Calculated properties

RPBE on r2SCAN geometries predicts that solute K atoms in Nb4N3 (I4/mmm) (rich limits set by the pure elements or spontaneous vacancies, ignoring other compounds) (remark: the same calculation in r2SCAN missed its lab check; this route is in doubt) has an equilibrium activation energy of diffusion by Nb vacancies, from its most stable site (Nb-rich) of 4.64 eV and an equilibrium activation energy of diffusion by Nb vacancies, from its most stable site (N-rich) of 3.26 eV.
r2SCAN ΔSCF gives a Ga atom (neighbours O at 1.79, 1.83 and 1.87 Å; H at 1.64 Å; nearest metal Ga at 3.04 Å; 1.64 Å from the defect) at an O vacancy holding one H (charge +1; as H on metal; the missing O was bonded to 1 In and 2 Ga; nearest metals Ga at 1.7 Å, Ga at 1.8 Å, In at 2.6 Å, Ga at 3.3 Å and In at 3.7 Å) in a-InGaO (In:Ga = 1:5) (remark: not checked against measurements; a learned potential made the glass; without the cell's charged background, about 0.2 eV higher per unit of positive charge) a core-level Ga 2p binding-energy shift (relative to its element's mean in the defect-free film) of 0.08 eV.
HSE06 gives O vacancy near the amorphous La2O3/amorphous SiO2 interface (3.3 Å into the amorphous SiO2 from interface 1, at a site bonded to 2 Si) (remark: one site in one model) a net spin moment (charge state +1) of 1 μB, a shortest distance across the vacancy, Si-Si (charge state +1) of 3.88 Å and a largest Hirshfeld spin of one atom, on Si (charge state +1) of 0.66 μB.
r2SCAN gives Ga diffusion via vacancies in dititanium nitride (Ti2N) (P4_2/mnm) (on Ti's site, paired with a vacancy of Ti) (remark: this method missed its lab check) an activation energy of diffusion at a fixed vacancy concentration of 1.90 eV.